At the harmonic transition-state theory on r²SCAN+rVV10//rev-vdW-DF2 level, the reaction RuCp2* + O* → Ru(Cp)* + cyclo[CH(O)CHCHCHCH]* on Ru(0001) precovered with 5.0 O per nm² (cell cross-section 1.59 nm^2) (remark: the same calculation in rev-vdW-DF2 missed its lab check on clean surfaces' barriers; a lower path, on which other bonds change too, may exist; the barrier may be too low, as DFT didn't follow the whole path; only an estimate, as no saddle converged; may be too fast, as any rise to the separated fragments isn't counted) shows a log10(k$_f$/s⁻¹) at 200 °C, per site at unit coverages of -8.4, a log10(k$_f$/s⁻¹) at 300 °C, per site at unit coverages of -4.7 and a log10(k$_f$/s⁻¹) at 400 °C, per site at unit coverages of -2.0.
At the harmonic transition-state theory on r²SCAN+rVV10//rev-vdW-DF2 level, the C$_2$H$_2$ + O → CHC + OH reaction with all species adsorbed on Mo(110) (remark: the same calculation in rev-vdW-DF2 missed its lab check on barriers) shows a log10(k$_f$/s⁻¹) at 200 °C, per site at unit coverages of -5.0, a log10(k$_f$/s⁻¹) at 300 °C, per site at unit coverages of -1.8, a log10(k$_f$/s⁻¹) at 400 °C, per site at unit coverages of 0.4 and a 300 °C reverse rate constant per site at unit coverages, log10(k/s⁻¹) of 7.6.